Be$_{10}$Al$_{2}$C$_{5}$N$_{2}$ in R3m, pair: C N by PET-MAD, in a cluster expansion on structures that the potential relaxed and DFT didn't -> fraction of antisite defects at 1000 K (ML potential cluster expansion) 0.0 %, cluster-expansion ordering energy based on a machine-learned interatomic potential 231 meV/atom
Sc$_{4}$Pt$_{7}$Ga$_{6}$ in Im$\bar{3}$m, pair: Ga Pt by PET-MAD, in a cluster expansion on structures that the potential relaxed and DFT didn't -> fraction of antisite defects at 1000 K (ML potential cluster expansion) 0.0 %, cluster-expansion ordering energy based on a machine-learned interatomic potential 211 meV/atom
MnCoSi$_{2}$ in P2$_{1}$, pair: Co Mn by PET-OMATPES, in a cluster expansion on structures that the potential relaxed and DFT didn't -> fraction of antisite defects at 1000 K (ML potential cluster expansion) 50 %, cluster-expansion ordering energy based on a machine-learned interatomic potential -3 meV/atom
TlLuTe$_{2}$ in P6$_{3}$/mmc, pair: Lu Tl by PET-MAD, in a cluster expansion on structures that the potential relaxed and DFT didn't -> fraction of antisite defects at 1000 K (ML potential cluster expansion) 0.0 %, cluster-expansion ordering energy based on a machine-learned interatomic potential 178 meV/atom